Simulation summary

[DFT (r2SCAN)] Σ = 5 (210) symmetric tilt boundary about [001] in fcc copper decorated with substitutional titanium, one Ti atom per 0.14 nm² of GB area, tension normal to the GB at 0 K, lateral lattice parameters fixed, 30-site bicrystal, minimum width 3.6 Å, GB spacing 12 Å (remark: not checked against measurements; too small to tell from the scatter between runs): change in ideal tensile strength relative to the clean grain boundary = -2.7 %